DFT results

Crystal, Space group, System, Method, Li atoms taken up per formula unit
NiAsO3, P1, -, the filling of voids (a learned potential's choice of filling), 0.5
cubic Ba3WO6, "Fm-3m, cubic", element: Li, the filling of voids (r²SCAN), 1